Calculated properties

intermediate formed when Ti(CH3)Cl3 undergoes gas-phase ligand exchange with AlH(CH3)2 to yield TiHCl3 and Al(CH3)3, on the singlet surface, new bonds made with the old ones still present
functional: ωB97X-D3(BJ)
Ti-C distance (bond that the reaction breaks): 2.20 Å
Ti-C Mayer bond order (bond that the reaction breaks): 0.79
Al-H distance (bond that the reaction breaks): 1.66 Å
Al-H Mayer bond order (bond that the reaction breaks): 0.43
Ti-H distance (bond that the reaction forms): 1.81 Å
Ti-H Mayer bond order (bond that the reaction forms): 0.51